{"formula": "Au(111) [Fm-3m]/ThO2(111) [Fm-3m] interface", "xc": "r2SCAN+rVV10", "shortest interatomic distance across the interface [Å]": 2.32, "interfacial dipole energy [eV]": 1.12}
{"formula": "InGaAs (In content 81.25%)/In0.0625Al0.6875Ga0.25As0.5625Sb0.4375 interface (substrate: InP(001))", "xc": "HSE06 + spin-orbit coupling", "conduction band lineup (second layer measured from the first layer) [eV]": 1.11, "valence band lineup (first layer measured from the second layer) [eV]": 0.00702, "calculated E_g(first layer) [eV]": 0.421, "calculated E_g(second layer) [eV]": 1.54}